Calculated properties

MoOBr2 adsorbed on the Mo (111) facet was studied in detailed balance with unit sticking on RPBE//rev-vdW-DF2 (remark: the same calculation in rev-vdW-DF2 missed its lab check on binding energies), where its base-10 logarithm of the desorption rate constant in s⁻¹ at 200 °C equals -33.6, its base-10 logarithm of the desorption rate constant in s⁻¹ at 300 °C equals -24.5 and its base-10 logarithm of the desorption rate constant in s⁻¹ at 400 °C equals -18.1.